First-principles data

- Ni3Rh3Cu [P63/m]: r2SCAN magnetic moment at the Ni site 0.98 Bohr magnetons, magnetic moment at the Rh site 1.05 Bohr magnetons, magnetic moment at the Cu site 0.16 Bohr magnetons
- C<sub>22</sub>H<sub>20</sub>CuN<sub>4</sub>O<sub>6</sub> [P-1, #2]: r²SCAN+rVV10 magnetic moment at the Cu site 0.63 Bohr magnetons